{"formula": "Ga4Al2In2Te3SeS4", "sg": "Cm", "xc": "HSE06+D3(BJ)", "remark": "doubtful: it includes the strain energy of another functional's geometry", "alloy formation enthalpy from the P3m1 parent compounds Ga2AlInSe2S2 and Ga2AlInTe2S2 [meV atom⁻¹]": 3.260}